{"formula": "Ni₆O₇", "sg": "P-1", "xc": "r²SCAN+U", "average atomic basin volume of nickel from Bader analysis [Å^3]": 8.2, "average atomic basin volume of oxygen from Bader analysis [Å^3]": 10.7}
{"formula": "GaIr₃Sc₄", "sg": "P4/mmm", "xc": "r2SCAN", "resistivity–mean free path product along the worst axis [×10⁻¹⁶ Ω m²]": 23.6, "current spin polarisation P [%]": 33}
{"formula": "VNbO₅", "sg": "P4/nmm", "xc": "r2SCAN", "effective mass of holes in the a–b plane [m₀]": 2.1, "m_h* along c [m₀]": 2.0}
{"formula": "YHoK₂Se₄", "sg": "P2/m", "xc": "r²SCAN+rVV10", "formation energy [eV/atom]": -2.06}
{"formula": "BiZn₂Sr₅", "sg": "I4/mcm", "xc": "r2SCAN", "site-resolved magnetic moment (Bi) [μB]": 0.03}
{"formula": "Y5RuPd4", "sg": "P4/mmm", "xc": "r2SCAN", "L*": 76, "CIELAB a*": 2, "CIE 1976 b* coordinate": 12, "CIELAB chroma C*": 12}
{"formula": "La₄SbTeS₂", "sg": "Imma", "xc": "r²SCAN+rVV10", "5d orbital population per La atom (occupied states)": 2.1, "4f orbital population per La atom (occupied states)": 0.2, "E_F-referenced center of mass of the occupied La 4f partial DOS [eV]": -2.21, "5s orbital population per Sb atom (occupied states)": 1.5, "E_F-referenced center of mass of the occupied Sb 5s partial DOS [eV]": -9.19, "5p orbital population per Sb atom (occupied states)": 3.7}
{"formula": "Zn₄Ag₂Pd₂Ba₃", "sg": "P-3m1", "xc": "r2SCAN", "optical absorption per unit volume of a small spherical particle in water between 400 and 700 nm [μm²/μm³]": 25, "optical absorption per unit volume of a small spherical particle in water between 700 and 1350 nm [μm²/μm³]": 6.9}
{"formula": "GaPt₂Sc₂", "sg": "Immm", "xc": "r2SCAN", "first-neighbor distance r(Pt–Ga) [Å]": 2.57, "first-neighbor distance r(Sc–Pt) [Å]": 2.76}
{"formula": "Al₂Pt₂PdZr₃Mg", "sg": "Amm2", "xc": "r2SCAN", "calculated VBM–CBM gap [eV]": 0.00}
{"formula": "Pd₆TaMg", "sg": "P4/mmm", "xc": "r2SCAN", "formation energy [eV/atom]": -0.56}
{"formula": "Ca2NiZn2P3", "sg": "P63/mmc", "xc": "r2SCAN", "electric field gradient (EFG) V_zz at calcium nuclei [×10²¹ V/m²]": -0.72, "η_Q(Ca)": 0.00, "absolute value of eQV_zz/h at the calcium nucleus [MHz]": 0.715, "Ca NQR frequency ν_NQR (highest line) [MHz]": 0.153, "electric field gradient (EFG) V_zz at zinc nuclei [×10²¹ V/m²]": 2.42, "η_Q(Zn)": 0.00}
{"formula": "SrBON", "sg": "P2₁/c", "xc": "r2SCAN", "VB1–VB2 splitting [eV]": 0.00}
{"formula": "MoVNbTa", "sg": "Imm2", "xc": "r2SCAN", "electric field gradient (EFG) V_zz at tantalum nuclei [×10²¹ V/m²]": -6.75, "η_Q(Ta)": 0.19, "absolute value of eQV_zz/h at the tantalum nucleus [MHz]": 518, "Ta NQR frequency ν_NQR (highest line) [MHz]": 110, "electric field gradient (EFG) V_zz at niobium nuclei [×10²¹ V/m²]": -2.47, "η_Q(Nb)": 0.35}
{"formula": "Ba3Ti2VO9", "sg": "C2/m", "xc": "r²SCAN+U", "elastic constant C46 [GPa]": 14.5}
{"formula": "CoCa₆N₅", "sg": "P6₃/mcm", "xc": "r²SCAN shifted to the HSE06 gap", "static index of refraction (electronic only)": 2.29, "ε_inf": 5.25, "589 nm refractive index": 2.51, "Δn (long-wavelength limit)": 0.197, "double refraction for 589 nm light": 0.362, "E_onset (direct absorption, α = 1/μm) [eV]": 2.21}